Compound  Theory  Remark  Shortest bond from adsorbate Ru to surface Ru [Å]  Shortest bond from adsorbate C to surface Ru [Å]  Shortest bond from adsorbate O to surface Ru [Å]  Longest C-C bond length within the adsorbate [Å]  Longest Ru-C bond length within the adsorbate [Å]  Longest C-O bond length within the adsorbate [Å]
Ru(CH3CH)Cp(CO)2 adsorbed on Ru(10-11)  rev-vdW-DF2  some starts fell apart, so it may be short-lived  2.60  2.03  2.37  1.51  2.52  1.23